Computed values

GaCuPdMg (F-43m)
functional: SCAN
E_f: -0.47 eV/atom

Cr2W2V7Ta (I4mm)
functional: HSE06 hybrid DFT
electronic density of states near the Fermi level (within about 0.4 eV): 0.945 states/eV per atom
energy relative to the composition-weighted average of Ta4WCr and V4WCr in their P4/mmm forms: 15.52 meV/atom